Computed values

compound; space group; system; method; result
monoclinic HfZrS₃Te; Cm; -0.75% biaxial strain in the (100) plane; vdW-DF2; "energy relative to the unstrained structure 1.311 meV per atom; average of the two in-plane principal stresses (tension taken as positive) -0.909 GPa"
trigonal Cd₃Zn₃S₂Se₄; P3m1; +1.6% uniaxial strain along [1-100], other dimensions held; Stillinger-Weber (force field); "energy relative to the unstrained structure 2.174 meV per atom; tension-positive uniaxial stress 1.819 GPa"
tetragonal CsPb₂F₅; I4/mmm; +1.6% uniaxial strain along [100]; r2SCAN meta-GGA; "energy relative to the unstrained structure 1.131 meV per atom; tension-positive uniaxial stress 1.177 GPa"
trigonal BaSrAg₂P₂; P3̄m1; -1.2% biaxial strain in the (0001) plane; r2SCAN meta-GGA; "energy relative to the unstrained structure 3.470 meV per atom; average of the two in-plane principal stresses (tension taken as positive) -1.916 GPa"